Computed values

amorphous MoO3, OH coverage 4.1 nm⁻² (native MoOx model), reaction OH* + AcOH → OAc* + H2O (AcOH = acetic acid), 1.46 nm² cell | r2SCAN+rVV10 (remark: not checked against measurements; one patch of a glass that a learned potential made) | reaction energy (from the separated reactants to the adsorbed products): -0.59 eV | reaction energy (from the separated reactants to the separated products): 0.00 eV | desorption energy of the gaseous product: 0.59 eV